First-principles data

According to HSE06 hybrid DFT, B on C's site next to P on C's site in C [Fd-3m] has a net spin moment (charge 0) of 0 μB.
According to r2SCAN meta-GGA, a pair made of an Y-on-Zr substitution and a Ta-on-Zr substitution in monoclinic zirconia has a binding energy (positive if they attract) (Ta_Zr(+1) + Y_Zr(-1) → Ta_Zr–Y_Zr(0)) of 0.25 eV and a binding energy (positive if they attract) (Ta_Zr(0) + Y_Zr(-1) → Ta_Zr–Y_Zr(-1)) of 0.09 eV.
At the r2SCAN with HSE06 band edges level, an In-on-Zn substitution in Cs3ZnH5 [I4/mcm] (remark: further charges may be stable) shows a zero phonon line (hole capture at charge -1) of 2.64 eV, a relaxation energy (hole capture at charge -1) of 1.01 eV, a mean phonon energy (hole capture at charge -1) of 93 meV, a classical barrier to nonradiative capture (hole capture at charge -1) of 0.66 eV, an emission peak if radiative (hole capture at charge -1) of 1.63 eV and an emission width at 300 K (hole capture at charge -1) of 0.74 eV.
According to r2SCAN meta-GGA, the (100) surface of MgCu2 [Fd-3m] (ending in half a plane of Cu over Mg) has an outer atoms move out from slab middle (Cu) of -0.18 Å.
At the r2SCAN meta-GGA level, a (010)-oriented surface of Ag2CdGeS4 [Pmn21] (Ag2S2 termination above GeS) shows a surface energy of 0.21 J/m2.
According to r2SCAN+U, a random mixed crystal of (Fe0.375Ga0.625)2O3 [R-3c] has a mean sizes of spin moments in atomic spheres (Fe) of 3.93 μB and a mean sizes of spin moments in atomic spheres (O) of 0.08 μB.
At the r2SCAN meta-GGA level, a (100)-oriented surface of BaIrIn4 [Pmma] (In termination above In and BaIrIn and, on the other side, In termination above BaIrIn) shows a mean surface energy of 0.95 J/m² and a mean tensile surface stress averaged over directions of -0.1 N/m.
According to r2SCAN with HSE06 band edges, interstitial H in BiGaTeO6 [P312] has a transition level above valence band (+1/-1) of 2.44 eV and a transition level below conduction band (+1/-1) of 1.14 eV.